Calculated properties

Calculations on a surface Zr atom (bonded to 7 O, and to O of the adsorbate; 1.7 Å below the adsorbate-free surface's top heavy atom) beside intact adsorbed Si(OEt)4 on hydroxylated monoclinic ZrO2(-111) surface (4.5 bridging OH/nm²) (coverage 0.75 per nm²) with PBEsol ΔSCF on r²SCAN+rVV10 geometries (remark: its lab check passed, but had no case like this; a bond of the surface opens; less sure for a transition metal in a compound) yield a Zr 3d5/2 CLS relative to the substrate component of 0.28 eV.